First-principles data

Task: estimate the RPBE result for H diffusion along the coincidence interface of Ru(0001) with O-terminated α-quartz SiO2(0001) (matched at 13:4 surface cells, rotated by 13.9°, SiO2 strained by -0.9% and -0.9%) (remark: the same calculation in r2SCAN missed its lab check; an idealized interface; metastable, as the host can rebuild around the defect; some host atoms leave their sites in the lowest form).
Answer: [2-1-10] diffusion activation energy, migration plus any defect formation 1.49 eV, [01-10] diffusion activation energy, migration plus any defect formation 1.49 eV, minimum activation energy over directions, referenced to bulk diffusion 1.00 eV and activation enthalpy of s·δ·Dgb relative to volume diffusion, lowest-energy direction -0.21 eV

Q: What does PBEsol on HSE06 geometries give for the Ga_{Zr}–Si_{Zr} center in monoclinic ZrO2 (charge 0, spin 1/2, about C1 symmetry, nucleus: Zr with 7 O at 2.06 to 2.22 Å, 2.22 Å from the atom with the most spin) (remark: a lower, rearranged state exists; the isotropic part is numerically unsure by about 3 MHz; the isotropic part lacks core polarization)?
A: The a_iso(⁹¹Zr) is 8.78 MHz.

Task: estimate the optB88-vdW//rev-vdW-DF2 result for SiF2I(ads) → SiFI(ads) + F(ads) on Ti5Si3(0001) with mixed Si/Ti termination (remark: the same calculation in rev-vdW-DF2 missed its lab check; the program warned about an electronic state; the barrier may be too low, as DFT didn't follow the whole path).
Answer: forward barrier Ea,fwd, referenced to the adsorbed reactant 0.49 eV

Q: What does r2SCAN+rVV10 give for a Mo atom (in F4Mo; bonded to 4 F, and to Al of the surface) of reacted MoF6 (split into F4Mo (on Al) and 2 × F (on Al)) on bare (111)-oriented aluminum surface (coverage 0.91 per nm²) (remark: other products may be lower)?
A: The distance from Mo to its nearest bonded F neighbour is 1.85 angstrom, the largest bonded Mo–F distance is 2.10 angstrom, the length of the Mo-Al bond to the substrate is 2.46 angstrom and the vertical position with respect to the top non-H surface atom prior to adsorption is 2.1 angstrom.

Q: What does PBEsol on HSE06 geometries give for the Y_{La}–V_{O} center in A-type La2O3 (charge +1, spin 1/2, on the O site with 6 La at a mean 2.73 Å, about Cs symmetry, nucleus: La with 6 O at 2.30 to 2.70 Å, 4.11 Å from the atom with the most spin) (remark: the isotropic part lacks core polarization)?
A: The isotropic HFCC for lanthanum-139 is 138 MHz and the anisotropic ¹³⁹La hyperfine coupling constant b (A∥ = a + 2b) is 20.2 MHz.

Q: What does r2SCAN molecular dynamics give for one impact of a neutral 25 eV O atom on β-Si3N4(0001), bare and reconstructed (incident along the normal, on a line that passes 1.78 Å from N 0.8 Å below the top and 0.46 Å from Si 1.9 Å below the top, slab at 0 K, depths below the host's highest atom, negative above it) (remark: one trajectory, not a mean)?
A: The kinetic energy of the projectile at t = 24.7 fs is 5.78 eV, the kinetic energy of the projectile at t = 32.2 fs is 6.24 eV, the kinetic energy of the projectile at t = 48.3 fs is 4.08 eV, the kinetic energy of the projectile at t = 71.8 fs is 1.58 eV, the kinetic energy of the projectile at t = 122.4 fs is 1.07 eV and the kinetic energy of the projectile at t = 185.6 fs is 0.10 eV.

Q: What does PBE0-D3(BJ) on r2SCAN+rVV10 geometries give for the reaction Ge-Se + HF → Ge-F + H-Se of one molecule with one Ge-Se bond in GeSe glass (at one 2.55 Å bond picked for a low transition state, with the attacked Ge bonded to 2 Se, and the leaving Se to 2 Ge at an angle of 107° to the bond) (remark: the same calculation in r2SCAN+rVV10 missed its lab check on reaction energies; a learned potential made the glass; the attacked bond doesn't fully break)?
A: The product-state energy with the free molecule plus empty glass as the zero of energy (negative = more stable) is -0.02 eV.

Q: What does r2SCAN+rVV10 give for a gain peak (mostly the C-N stretch of N bonded to C and Mo) in the infrared difference spectrum (after less before, reacting groups only, field normal to the surface, 20 cm-1 line width) of the step Si-H* + Mo(NtBu)2(NMe2)2 → Si-Mo(NtBu)2(NMe2)* + HNMe2 on H-saturated Si(100)-2×1 (two H per dimer, one on each Si) (1.2 nm² cell) (remark: not checked against measurements; the product may have lower forms)?
A: The IR intensity increase ΔI per cell, as one line of the same peak height is 23 km/mol.

Task: estimate the result of a collision-limit estimate on ωB97M(2)//PBE0-D3(BJ) for the gas-phase reaction La(OMe)3 → La(OMe)2 + OMe (remark: not checked against measurements).
Answer: log10(k∞,max/s⁻¹) at 200 °C -30.5, log10(k∞,max/s⁻¹) at 300 °C -21.9 and log10(k∞,max/s⁻¹) at 400 °C -15.9

Q: What does r²SCAN give for Cd solute in hexagonal TaSi2 (space group P6222) (rich limits set by the pure elements or spontaneous vacancies, ignoring other compounds) (remark: not checked against measurements)?
A: The activation energy for interstitial diffusion at equilibrium under Ta-rich conditions, referenced to the most stable site is 6.06 eV and the activation energy for interstitial diffusion at equilibrium under Si-rich conditions, referenced to the most stable site is 5.37 eV.

Task: estimate the r2SCAN+rVV10 result for monoclinic (P21/c) HfO2 with Y on 12.5% of the cation sites and compensating vacancies on 3.12% of the O sites (clamped to the polar phase's (001) plane at -2% biaxial strain, in its own lowest orientation, one quasi-random Hf28Y4O62 cell).
Answer: effective CN of Y 6.6, mean interatomic distance from Y to its bonded neighbors 2.257 angstrom, effective CN of Hf 6.4, mean interatomic distance from Hf to its bonded neighbors 2.101 angstrom, effective CN of O 3.3 and mean interatomic distance from O to its bonded neighbors 2.113 angstrom

Q: What does r²SCAN give for an In atom (bonded to 6 O; 2.60 Å from the defect) at interstitial H (charge +1; as a hydroxyl; nearest metals Zn at 2.4 Å, Zn at 2.5 Å, Zn at 2.5 Å, In at 2.6 Å and Zn at 2.6 Å) in a-InZnO (In:Zn = 1:2) (remark: such values missed their lab check, which had only other elements; a learned potential made the glass)?
A: The C_Q (e²qQ/h) of ¹¹⁵In is 177 MHz and the ηQ is 0.56.

Q: What does transition-state theory on rev-vdW-DF2//r2SCAN+rVV10 give for the reaction Si3H8(g) → Si3H7* + H* (dissociative adsorption) at two bonded surface atoms (bare Ge and bare Ge) on otherwise H-terminated Ge(110) (1.36 nm² cell) (remark: r2SCAN+rVV10 missed its lab check on barriers; a lower path may exist)?
A: The log10(rate/s⁻¹) per free site from the gas at 1 Torr, 300 °C is -4.2, the log10(rate/s⁻¹) per free site from the gas at 1 Torr, 400 °C is -3.5, the log10(rate/s⁻¹) per free site from the gas at 1 Torr, 500 °C is -3.0, the log10 of the rate constant in s⁻¹ from the adsorbed state at 300 °C is 4.0, the log10 of the rate constant in s⁻¹ from the adsorbed state at 400 °C is 5.2 and the log10 of the rate constant in s⁻¹ from the adsorbed state at 500 °C is 6.0.

Task: estimate the r2SCAN on HSE06 geometries result for the point defect Pd_{C} in cubic diamond (C) (charge -1, spin 3/2, about Td symmetry).
Answer: total spin population on the C atoms 2.18 electrons and total spin population on the Pd atoms 0.82 electrons

Task: estimate the r2SCAN+rVV10 + SOC result for silicon adatom on free-standing single-layer 1T-SnS2 (remark: the adatom has sunk in, nearly as a split interstitial; the same atoms are lower as another defect; such values missed their lab check).
Answer: (2-/-) level relative to the valence band maximum 2.62 eV, (2-/-) level's depth below the conduction band minimum -0.67 eV and charge-state transition energy E(-1/-2) on the absolute vacuum scale -4.49 eV

Q: What does transition-state theory on rev-vdW-DF2//r2SCAN+rVV10 give for the reaction O-Zr(MeCp)2(OMe)* + O3 → O-Zr(MeCp)(OMe)(MeCpO3)* (oxidant's insertion; following O-H* + Zr(MeCp)2Me(OMe) → O-Zr(MeCp)2(OMe)* + CH4; the grafted Zr is bonded to one O of the surface) on hydroxylated α-cristobalite SiO2(101) with 4.9 single silanols per nm² (1.63 nm² cell) (remark: not checked against measurements; one determinant describes ozone poorly)?
A: The log10 of the rate constant in s⁻¹ from the adsorbed state at 100 °C is 11.3, the log10 of the rate constant in s⁻¹ from the adsorbed state at 200 °C is 11.6, the log10 of the rate constant in s⁻¹ from the adsorbed state at 300 °C is 11.8 and the log10 of the rate constant in s⁻¹ from the adsorbed state at 400 °C is 11.9.

Q: What does r²SCAN give for a Ga atom (bonded to 4 O at 1.81 to 1.87 Å) (the 2nd highest in coupling of 4 such) in a-GaZnO (Ga:Zn = 2:1) (defect-free, quenched sample 6) (remark: such values missed their lab check; a learned potential made the glass)?
A: The ⁷¹Ga C_Q is -13.3 MHz and the ηQ is 0.45.

Task: estimate the RPBE result for ordered Re-for-Mo substitution (1 per 16 Mo sites) in Mo (space group Im-3m) (neutral Mo15Re cell of symmetry Pm-3m).
Answer: average lattice constant a (per host unit cell) 3.171 angstrom

Q: What does r²SCAN give for the C_{O}–Si_{Hf} center in polar orthorhombic HfO2 (space group Pca21) (charge +2, at a 4-fold site of O, C1 symmetry, local vibrational mode: the highest of 3, shared by the defect's C and Si) (remark: its lab check passed, but had no case like this; the structure may be metastable in r2SCAN)?
A: The harmonic vibrational frequency shift on substituting ¹³C for the defect's ¹²C is -20.2 cm-1 and the change in harmonic wavenumber when the defect's silicon-28 atom is replaced by silicon-30 is -5.6 cm-1.

Q: What does rev-vdW-DF2 give for the dissociation of adsorbed NH3 into NH2* and H* on Ru(0001) bearing 1.3 1,5-cyclooctadiene per nm² (1.59 nm² cell, cod: 1,5-cyclooctadiene) (remark: this method missed its lab check on clean surfaces' barriers)?
A: The forward barrier Ea,fwd, referenced to the adsorbed reactant is 1.20 eV and the reverse barrier height, Eb,rev, from products at infinite separation on the surface is 1.45 eV.

Q: What does binary-encounter-Bethe (BEB) theory on G0W0 levels//ωB97X-D3(BJ) give for gaseous VO2F (name: fluorodioxovanadium) (remark: not checked against measurements)?
A: The electron-impact ionization rate constant (Maxwellian EEDF, Te = 2 eV) is 5.5e-17 m³/s, the electron-impact ionization rate constant (Maxwellian EEDF, Te = 3 eV) is 6.8e-16 m³/s, the electron-impact ionization rate constant (Maxwellian EEDF, Te = 5 eV) is 6e-15 m³/s and the electron-impact ionization rate constant (Maxwellian EEDF, Te = 10 eV) is 3.9e-14 m³/s.

Task: estimate the transition-state theory with Eckart tunneling on ωB97M-V//ωB97X-D3(BJ) result for the gas-phase protolysis RhCl3F3 + HCl → RhCl4F2 + HF (remark: this method missed its lab check on rates; a ground state's spin is unsure; a species has a lower, rearranged form; overstated, as the saddle lies below the reactants).
Answer: base-10 logarithm of the high-pressure-limit probability of reaction per collision at 100 °C -0.1, base-10 logarithm of the high-pressure-limit probability of reaction per collision at 200 °C -0.5, base-10 logarithm of the high-pressure-limit probability of reaction per collision at 300 °C -0.9 and base-10 logarithm of the high-pressure-limit probability of reaction per collision at 400 °C -1.3

Q: What does r2SCAN ΔSCF on r2SCAN+rVV10 geometries give for a C atom (in C12H29N3Ta; bonded to 3 H and C; one of 7 alike) of the adsorbed product of the step O-H* + Ta(NtBu)(NEt2)3 → O-Ta(NtBu)(NEt2)2* + HNEt2 on amorphous Ta2O5 surface with OH at an areal density of 4.7 nm⁻² (coverage 0.79 per nm²) (remark: not checked against measurements; one small patch, and a learned potential made the glass; the surface is metastable, as it has a lower form; the product may have lower forms)?
A: The core-level C 1s binding-energy shift (relative to C bonded to 3 H and C in gaseous Ta(NtBu)(NEt2)3, C-C 1.53 Å) is -0.91 eV, the initial-state part of the C 1s shift (relative to C bonded to 3 H and C in gaseous Ta(NtBu)(NEt2)3, C-C 1.53 Å) is -0.04 eV and the final-state (screening) part of the C 1s shift (relative to C bonded to 3 H and C in gaseous Ta(NtBu)(NEt2)3, C-C 1.53 Å) is -0.87 eV.

Task: estimate the HSE result for F interstitial in low-density amorphous InGaZnO4 (4.75 g/cm³) (at a site where it rests at charge -1 as a fluoride ion, with F bonded to In at 2.14 Å, In at 2.22 Å, Fermi level at the conduction band minimum, against ½F2) (remark: a learned potential made the glass; not checked against measurements; one site in one model).
Answer: energy required to form the defect in charge state -1 -3.33 eV

Task: estimate the r²SCAN result for TiO2 (space group I41/amd) (anatase structure, in shear on (011) along [100], other stresses relaxed).
Answer: true (Cauchy) shear stress when sheared by 14.9% 8.90 GPa, true (Cauchy) shear stress when sheared by 15.3% 8.73 GPa, true (Cauchy) shear stress when sheared by 15.8% 4.66 GPa and true (Cauchy) shear stress when sheared by 17.5% 5.70 GPa

Q: What does harmonic transition-state theory on optB88-vdW//rev-vdW-DF2 give for the reaction AlH(CH3)2* → AlH(CH3)* + CH3* on Al-terminated RuAl(100) precovered with 2.5 (EtCp) per nm² (1.61 nm² cell) (remark: the same calculation in rev-vdW-DF2 missed its lab check on clean surfaces' barriers; the barrier may be too high, as the path starts above the reactants' lowest state; the layer rearranges into a higher form than its reference, and a lower one may exist; the search may have missed a lower arrangement of the layer; the barrier may be too low, as DFT didn't follow the whole path)?
A: The log10 of the reactive uptake coefficient at 300 °C, excluding site blocking by the layer is -8.9.

Q: What does HSE06-D3//r2SCAN+rVV10 give for SiH3(NMe2) adsorbed on bare monoclinic WO3(001) (coverage 0.92 per nm², intact) (remark: not checked against measurements; at best metastable, as a reacted form is lower in r2SCAN+rVV10)?
A: The adsorption energy (negative if bound) is -1.03 eV.

Task: estimate the RPBE result for Ni at the coincidence interface of Ir(111) with β-Si3N4(0001) (one solute atom per 1.60 nm², matched at 25:3 surface cells, rotated by 30°, Si3N4 strained by 3.2% and 3.2%) (remark: not checked against measurements; an idealized interface, with no sites tried inside the Si3N4).
Answer: lowest segregation energy, referenced to a substitutional site in bulk Ir (negative values favour segregation) -0.46 eV

Task: estimate the LAK on r2SCAN geometries result for a Zn atom (bonded to 4 O; 3.58 Å from the defect) at interstitial H (charge -1; as H on metal; nearest metals Zn at 1.6 Å, Zn at 1.8 Å, Ga at 2.8 Å, Zn at 2.9 Å and Zn at 2.9 Å) in a-GaZnO (Ga:Zn = 1:1) (remark: such values missed their lab check; a learned potential made the glass; usually not the lowest form at this charge).
Answer: ⁶⁷Zn quadrupole coupling constant (C_Q) -27.1 MHz

Q: What does r²SCAN give for the Al_{Y}–Si_{Y} center in cubic Y2O3 (space group Ia-3) (charge +1, C1 symmetry, local vibrational mode: the highest of 5, mainly a stretch of O-Si)?
A: The mode kinetic energy fraction on O at 1.66 Å from the defect's Si is 0.46, the proportion of the vibrational mode's kinetic energy localised on the silicon of the defect is 0.45, the mode kinetic energy fraction on O at 1.69 Å from the defect's Si is 0.05 and the vibration angle of the defect's Si atom from a ⟨110⟩ direction is 14 degrees.

Task: estimate the r2SCAN with HSE06 band edges + a polaron self-interaction correction result for Li on Al's site in InAl3As4 (space group P-43m) (an ordered alloy) (remark: not converged with the cell's size; may be too deep; a charge may not be stable).
Answer: (2-/-) level relative to the valence band maximum 0.75 eV and (2-/-) level's depth below the conduction band minimum 1.40 eV

Q: What does HSE give for Hg on Sn's site in rutile SnO2 (space group P42/mnm) (in its lowest form at each charge) (remark: the supercell may bias an open shell's anisotropy; not checked against measurements)?
A: The slope of defect formation energy vs. (001) biaxial tensile strain, charge state +1, Fermi level at VBM is 45 meV/% and the strain derivative of the defect formation energy under uniaxial tension along [100], charge state +1, Fermi level at the VBM is 9 meV/%.